Computed values

Task: estimate the r2SCAN+rVV10 result for an unsupported 4-cation-layer (111) slab cleaved from ferroelectric o-HfO$_2$ (Pca21) (bulk P ∥ c, clean slab) (remark: not checked against measurements; the k-mesh can miss a band edge).
Answer: ionization energy I at the face with positive polarization charge 5.49 eV, VBM depth below the vacuum level of the negative polar face 7.26 eV, electron affinity of the positive polar surface 2.20 eV, EA of the negatively polarized surface 3.96 eV and theoretical energy band gap (counting any surface states) 3.29 eV

Task: estimate the r2SCAN+rVV10 result for non-polar orthorhombic (Pbcn) Hf0.5Zr0.5O2 with Ce on 6.25% of the cation sites (stress-free, one quasi-random Hf15Zr15Ce2O64 cell).
Answer: average effective coordination number of O 2.9 and mean interatomic distance from O to its bonded neighbors 2.096 angstrom

Task: estimate the r2SCAN+rVV10 result for CF$_3$COOH adsorbed on the clean Ru(0001) surface (molecular adsorbate, areal density 0.99 nm⁻²) (remark: this method missed its lab check).
Answer: energy of adsorption, negative when adsorption is favorable -1.41 eV

Q: What does r2SCAN ΔSCF give for an In atom (neighbours O at 2.08, 2.10, 2.10, 2.16, 2.22 and 2.48 Å; nearest metal In at 3.20 Å) in In-Ga-Zn oxide (amorphous, 1:2:1 metal atomic ratio) (quenched sample no. 4, free of defects) (remark: not checked against measurements; a learned potential made the glass)?
A: The In 3d core-level binding energy shift relative to the In average in the defect-free film is -0.29 eV.

Task: estimate the LAK on r2SCAN geometries result for an O atom (bonded to 4 Zn at 1.91 to 2.05 Å) in amorphous In-Zn-O with In:Zn = 1:3 (quenched sample no. 4, free of defects) (remark: such values missed their lab check; a learned potential made the glass; the sign means little, as η is near 1).
Answer: C_Q (e²qQ/h) of ¹⁷O 2.56 MHz

Q: What does r2SCAN on HSE06 geometries give for Au on Si's site next to interstitial O in diamond cubic Si in Fd-3m (charge 0, spin 1/2, about Cs symmetry, nucleus: Si with 3 Si at 2.33 to 2.40 Å and 1 Au at 2.37 Å, 4.11 Å from the atom with the most spin) (remark: the isotropic part lacks core polarization)?
A: The isotropic hyperfine interaction with the ²⁹Si nucleus is 15.3 MHz and the anisotropic HF interaction constant b for ²⁹Si (defined by A∥ = a + 2b) is 0.60 MHz.

Q: What does PBEsol give for Ge-substituted rutile TiO$_2$ (1 Ge_Ti per 8-f.u. cell) (Cm phase under +2% (110) epitaxial strain) (remark: not checked against measurements; for one orientation of the dopants)?
A: The strain energy with respect to the stress-free structure is 32.6 meV per formula unit and the average in-plane stress σ$_{avg}$ (> 0 for tension) is 7.6 GPa.

Task: estimate the RPBE ΔSCF on r2SCAN+rVV10 geometries result for a surface Ti atom (bonded to 5 N, and to Si of the adsorbate; level with the adsorbate-free surface's top heavy atom) beside intact adsorbed SiH2I2 on bare TiN (100) substrate (adsorbed at a surface density of 0.86 × 10¹⁴ per cm²) (remark: its lab check passed, but had no case like this; partly dissociated, with a bond stretched by over 18%).
Answer: Ti 2p3/2 core-level shift with respect to the substrate line 0.07 eV

Task: estimate the r2SCAN+rVV10 result for the band of the antisymmetric deformation of CH3 bonded to Si (4 modes per cell) at the reacting site after the step O-H* + SiMe3Cl → O-SiMe2Cl* + CH4 on (101) surface of α-cristobalite SiO$_2$ with 4.9 Q³ silanols/nm² (1.6 nm² supercell) (remark: such values missed their lab check in r2SCAN+rVV10; the product may have lower forms).
Answer: intensity-weighted mean harmonic frequency 1439 1/cm and harmonic wavenumber ν̃ of the deuterated analogue (D instead of H) 1039 1/cm

Q: What does PBEsol give for a 6-atom Sn cluster on bare β-Mo2N(001) (lowest form found, unreacted with the surface) (remark: the same calculation in r2SCAN+rVV10 missed its lab check; the program warned about an electronic state)?
A: The cluster binding energy per atom with respect to atoms in vacuum (> 0 if bound) is 4.41 eV.

Q: What does r2SCAN+rVV10//rev-vdW-DF2 give for the reaction Al(Cp)* → Al* + (Cp)* on Al/Rh-terminated RhAl(110) (remark: this method puts whole depositions too far uphill)?
A: The reaction energy at infinite separation of the adsorbed species is 0.79 eV.

Task: estimate the r2SCAN+rVV10 result for trimethyl(pyrrolidino)silane adsorbed on Si0.5Ge0.5(100)-(2×1), with one H on each dimer atom (coverage 0.82 per nm², intact) (remark: one random arrangement of the alloy).
Answer: substrate deformation energy E$_{def}$,sub 0.01 eV, distortion energy of the adsorbate, E$_{dist}$,ads 0.01 eV, interaction energy of the deformed adsorbate and surface -0.53 eV and E$_{ads}$,nl (nonlocal dispersion part of the adsorption energy) -0.41 eV